First-principles data

r2SCAN meta-GGA run on Sr2UNiO6 (Fm-3m, cubic) (remark: doubtful) finished: lowest optical-branch frequency at the BZ center (negative for an imaginary mode) = -158.2 1/cm
MACE-MPA-0 (machine-learned potential) run on In3GaN3Sb (Amm2, orthorhombic) finished: lowest optical-branch frequency at the BZ center (negative for an imaginary mode) = 52.82 1/cm
MACE-MPA-0 (machine-learned potential) run on MoPdNi2Ge2 (P4mm, tetragonal) finished: lowest optical-branch frequency at the BZ center (negative for an imaginary mode) = 93.71 1/cm
r2SCAN meta-GGA run on α-hexalithium uranate finished: lowest optical-branch frequency at the BZ center (negative for an imaginary mode) = 45.15 1/cm, average electronic part of the relative permittivity = 3.038, n_avg (long-wavelength limit, mean over directions) = 1.743, ne − no = -0.065
r2SCAN+D3(BJ) run on C4H10Se (P21), at 2 GPa finished: lowest optical-branch frequency at the BZ center (negative for an imaginary mode) = 42.51 1/cm
SevenNet-0+D3(BJ) (machine-learned potential) run on C26H17F2NO4 (P-1), at 6 GPa finished: lowest optical-branch frequency at the BZ center (negative for an imaginary mode) = 56.20 1/cm
r2SCAN+D3(BJ) run on C28H14Cl2N4 (P-1, triclinic) finished: lowest optical-branch frequency at the BZ center (negative for an imaginary mode) = 48.73 1/cm
HSE06 hybrid DFT run on Ca2CoPtN (P4/mmm, tetragonal) finished: lowest optical-branch frequency at the BZ center (negative for an imaginary mode) = 47.80 1/cm
PET-OMat-S (machine-learned potential) run on V4Re5 (I4/mmm, tetragonal) finished: lowest optical-branch frequency at the BZ center (negative for an imaginary mode) = 95.22 1/cm
DFT (PBEsol) run on beta′-CuZn, biaxially strained by -0.75% in the (111) plane finished: lowest optical-branch frequency at the BZ center (negative for an imaginary mode) = 206.8 1/cm
MACE-MPA-0 (machine-learned potential) run on CoRuNi2Cu8 (I4/mmm, tetragonal) finished: lowest optical-branch frequency at the BZ center (negative for an imaginary mode) = 84.45 1/cm
rVV10 run on C12H14N4O6Cd (P-1, triclinic) finished: lowest optical-branch frequency at the BZ center (negative for an imaginary mode) = 29.30 1/cm